Calculations on perovskite CaTiO3 with 3 Ti replaced by Zr in a supercell of 8 formula units (stress-free P1 structure, one SQS configuration) with r2SCAN+rVV10 (remark: not checked against measurements) yield an effective coordination number of Zr of 6, a greatest distance of any Zr atom from its ideal site of 0.02 Å, a mean distance between titanium and its coordinating neighbours of 1.956 Å, a smallest nearest-neighbor distance around Ti of 1.864 Å, an effective coordination number of Ti of 5.6 and a greatest distance of any Ti atom from its ideal site of 0.13 Å.